ZnMnAsO in P4/nmm, neutral As vacancy, 32-atom cell, from the pure elements by WC (remark: doubtful: it includes the strain energy of another functional's geometry) → defect formation enthalpy ΔHf 1.27 eV
InAl2N3 in Imm2, orthorhombic, neutral hydrogen at an interstitial site (H_i), 54 atoms per supercell, pure elements as reference by DFT-PBEsol → defect formation enthalpy ΔHf 1.59 eV
Ca2PdCuP2 in P-6m2, hexagonal, neutral oxygen at an interstitial site (O_i), 24 atoms per supercell, pure elements as reference by OFR2 (remark: doubtful: it includes the strain energy of another functional's geometry) → defect formation enthalpy ΔHf -2.72 eV
Ta2MoGe2Si4 in C2, monoclinic, neutral silicon monovacancy (VSi) (next to 3 Mo, 5 Si and 2 Ta), 27 atoms per supercell, pure elements as reference by r2SCAN-L (remark: doubtful: it includes the strain energy of another functional's geometry) → defect formation enthalpy ΔHf 1.31 eV